Calculated properties

HSE06 predicts that N substituting for S (6-fold site) in Nb3S4 (P63/m) (1 in 16) has a density of electronic states g(E) within roughly 0.4 eV on either side of the Fermi level of 0.317 states/eV per atom.